We ran r2SCAN + transition-state theory with a kT/h prefactor on an O vacancy near the SiO2/Si0.5Ge0.5(001) interface, Si0.5Ge0.5 coherently strained to Si (5.7 Å into the amorphous SiO2 from interface 1, total charge 0, reaction: Si-Si + a free H atom → Si• + H-Si, or a bridge of H) (remark: one path at one site in one model; not checked against measurements) and found that its log10(k_reverse [s⁻¹]) at 125 °C, incl. ZPE is -6.2 and its log10(k_reverse [s⁻¹]) at 400 °C, incl. ZPE is 1.8.